First-principles data

| Formula | Symmetry | System | Theory | Remark | Result |
|---|---|---|---|---|---|
| monoclinic ZrO2 | P21/c | vacancy of O, in its lowest form at each charge | DD-r²SCAN | not checked against measurements | transition level above valence band (+2/+1) 3.98 eV; pressure coefficient of the transition level's height above the valence band (+2/+1) -8 meV/GPa; pressure coefficient of the transition level's depth below the conduction band (+2/+1) 10 meV/GPa |
| sinoite (Si<sub>2</sub>ON<sub>2</sub>) | - | Sn at the Si position (SnSi) | DD-RSH-CAM | this charge state isn't settled | distance from the Sn atom to its nearest neighbour, O (charge +1) 1.92 Å; displacement of the Sn atom from the lattice site (charge +1) 0.15 Å; distance from the Sn atom to its nearest neighbour, O (charge 0) 1.89 Å; displacement of the Sn atom from the lattice site (charge 0) 0.12 Å; distance from the Sn atom to its nearest neighbour, N (charge -2) 2.04 Å; displacement of the Sn atom from the lattice site (charge -2) 0.56 Å |